DFT results

formula & symmetry & functional & E$_{form}$ [eV per atom] \\
\hline
Sc4GeSe3 & Pnnm & r2SCAN & -1.66 \\
Ni$_{2}$Ir$_{3}$Pt$_{3}$ & P4/nmm & r2SCAN & -0.06 \\